Within transition-state theory on r2SCAN+rVV10, the reaction PH3(g) → PH2* + H* (dissociative adsorption; PH2 goes to the Al atom and H to the N atom) at two bonded surface atoms (bare Al and bare N) on pristine AlN(10-10) (calculated in a cell of 1.23 square nanometers) (remark: this method missed its lab check on barriers) is found to have a log10 of the barrier-crossing rate in s⁻¹ per vacant site from the gas phase at 1100 °C and 1 Torr of 3.8, a log10 of the barrier-crossing rate in s⁻¹ per vacant site from the gas phase at 1350 °C and 1 Torr of 3.8, a log10 of the barrier-crossing rate in s⁻¹ per vacant site from the gas phase at 1600 °C and 1 Torr of 3.7, a base-10 logarithm of the forward reaction rate constant (s⁻¹) from the adsorbed complex at 1100 °C of 10.2, a base-10 logarithm of the forward reaction rate constant (s⁻¹) from the adsorbed complex at 1350 °C of 10.7 and a base-10 logarithm of the forward reaction rate constant (s⁻¹) from the adsorbed complex at 1600 °C of 11.0. Within PBE0-D3(BJ)//ωB97X-D3(BJ), the gas-phase dissociative electron attachment e⁻ + WHEt5 → WHEt4⁻ (rearranged) + C2H5 (remark: not checked against measurements; a ground state's spin is unsure) is found to have a thermodynamic threshold (T = 0 K) of 0.86 eV. Within LAK on r2SCAN geometries, an In atom (bonded to 5 O; 3.47 Å from the defect) at interstitial H (charge -1; as H on metal; nearest metals Zn at 1.6 Å, In at 2.0 Å, In at 3.3 Å, In at 3.3 Å and Zn at 3.4 Å) in a-In–Ga–Zn–O with cation ratio In:Ga:Zn = 5:1:6 (remark: such values missed their lab check, which had only other elements; a learned potential made the glass; usually not the lowest form at this charge) is found to have an indium-115 quadrupolar coupling C_Q of 246 MHz. Within DFT-LDA, wurtzite ZnO with Na on 8.33% of the cation sites and Y on 8.33% of the cation sites (stress-free, one quasi-random Zn40Na4Y4O48 cell, uniform polarization reversal through the layered hexagonal structure) (remark: the same calculation in r2SCAN+rVV10 missed its lab check; real films switch at far lower fields) is found to have a homogeneous-switching coercive field from the path's steepest slope, forward of 12.4 MV/cm and a theoretical intrinsic coercivity from the steepest slope of the polarization-reversal path, backward of 11.7 MV/cm. Within HSE06 on r2SCAN geometries, an O atom (bonded to 3 In and 1 Zn; 3.63 Å from the defect) at an O vacancy holding one H (charge -1; as H on metal; the missing O was bonded to 2 In and 2 Zn; nearest metals Zn at 1.8 Å, Zn at 1.9 Å, In at 2.1 Å, In at 2.6 Å and Zn at 3.7 Å) in amorphous In-Ga-Zn oxide (In:Ga:Zn = 3:1:1) (remark: such values missed their lab check; a learned potential made the glass; it may ionize in a larger cell; metals trap two of the electrons, and in HSE06 such forms are almost never as stable as charge +1) is found to have a ¹⁷O QCC (C_Q) of 1.50 MHz. One N2 molecule in TiO2 glass (at one cell's bottleneck, in a ring of 5 Ti and 5 O atoms, centred 1.59 Å from the nearest atom of the undisturbed glass, closest contact N to O 2.25 Å, at the transition state) was studied in r2SCAN+rVV10 (remark: a learned potential made the glass; bonds of the glass change), where its highest harmonic vibrational wavenumber of the guest in the rigid glass equals 2330 cm-1, its harmonic vibrational frequency of the guest's 2nd highest mode with the glass atoms frozen equals 370 cm-1, its guest harm. vib. freq. (3rd highest, glass fixed) equals 350 cm-1, its 4th highest harmonic frequency of the guest (host atoms fixed) equals 310 cm-1 and its 5th highest harmonic frequency of the guest (host atoms fixed) equals 260 cm-1. Within r2SCAN+rVV10//rev-vdW-DF2, Al(CH3CH(CH2)CH3)3 adsorbed on Al-terminated RuAl(100) precovered with 1.9 tmm per nm² (1.61 nm² cell, tmm: trimethylenemethane) (remark: the same calculation in rev-vdW-DF2 missed its lab check on clean surfaces) is found to have an Ead (negative = bound) of -0.96 eV. An O atom (bonded to 1 In and 2 Ga; 4.00 Å from the defect) at interstitial H (charge +1; as a hydroxyl; nearest metals Ga at 2.5 Å, In at 2.6 Å, Ga at 2.6 Å, Ga at 2.7 Å and In at 2.8 Å) in amorphous In-Ga oxide (In:Ga = 1:1) was studied in LAK on r2SCAN geometries (remark: such values missed their lab check; a learned potential made the glass; includes a lasting rearrangement of the glass), where its ¹⁷O QCC (C_Q) equals 4.95 MHz. Within rev-vdW-DF2, Si2H6 adsorbed on Si-terminated NiSi2(111) precovered with 1.7 PF3 per nm² (1.15 nm² cell) is found to have a Bader net charge Q_ads of -0.04 e, a work function change upon adsorption, ΔΦ of 0.05 eV and an upper end of the adsorbate's harmonic vibrational spectrum of 2153 cm-1. Within PBEsol on HSE06 geometries, a complex of Ga on the Zr site and Ga on the Zr site (GaZr–GaZr) in baddeleyite (zirconium dioxide) (charge -1, spin 1/2, about C1 symmetry, nucleus: Ga with 6 O at 1.93 to 2.07 Å, part of the defect, 1.98 Å from the atom with the most spin) (remark: this charge is never the stable one; the isotropic part lacks core polarization) is found to have a ⁶⁹Ga isotropic hyperfine coupling of -69.6 MHz and a ⁶⁹Ga anisotropic hyperfine parameter b (A∥ = a + 2b) of -0.61 MHz. Within HSE, Na on Mg's site next to Na on Mg's site in MgO (Fm-3m) (charge -1, spin 1/2, about C2v symmetry, nucleus: Mg with 6 O at 2.03 to 2.12 Å, 2.05 Å from the atom with the most spin, mean of 2 alike) (remark: HSE06, which gave the structure, may spread the hole too far; the isotropic part lacks core polarization) is found to have a ²⁵Mg principal hyperfine coupling constant of smallest magnitude of 3.97 MHz, a ²⁵Mg principal hyperfine coupling constant of intermediate magnitude of 5.50 MHz and a ²⁵Mg principal hyperfine coupling constant of largest magnitude of 5.53 MHz. The etch step (*NH)SiF2(CH3) + HF(g) → *NH2 + SiF3(CH3)(g) (HF breaking the last Si-N back bond) on α-cristobalite SiO2(101) slab terminated by 4.9 single Si–OH groups per nm² of surface (computational cell spanning 1.63 nm² in the surface plane) was studied in r2SCAN+rVV10, where its slab HOMO energy vs. vacuum before the reaction step equals -7.23 eV, its slab conduction band minimum (CBM) including surface states, relative to vacuum, before reaction equals -1.21 eV, its E_HOMO − E_vac of the slab (after the step, any gaseous product desorbed) equals -6.67 eV and its lowest unoccupied orbital energy ε_LUMO of the slab relative to E_vac (post-step, any volatile product removed) equals -1.34 eV.